Computed values

rigid-ion Morse (force field) run on MgZnO2 (P-4m2), (3+3) SL finished: volume = 11.9 Å³ per atom
DFT (LDA) run on ZnO (P4/nmm) (remark: doubtful: it includes the strain energy of another functional's geometry) finished: energy of formation = -1.21 eV per atom [lab value: ZnO (P63mc): formation enthalpy = -348.28 kJ/mol, or -1.8048 eV/atom (298.15 K)]
SevenNet-0 (machine-learned potential) run on MnCo2Ni (P3m1) finished: energy of formation = 0.06 eV per atom
DFT-PBEsol run on Ti2TaNbRu4 (P4/mmm), (1+1) SL finished: energy of formation = -0.51 eV per atom
AM05 run on Ca2ScReO6 (Fm-3m) finished: density of states within about 0.4 eV of the Fermi level = 0.389 states/eV per atom
DFT-PBEsol run on Sr2N (R-3m) finished: volume = 28.7 Å³ per atom
DFT-PBEsol run on HfZrGeSiS2 (Pmm2), 1 + 1 superlattice finished: volume = 16.7 Å³ per atom
PBE+D3(BJ) run on BiSbTe3, sheet, two layers, turned 180°, Te over a deeper Te (remark: doubtful) finished: ionization potential = 4.73 eV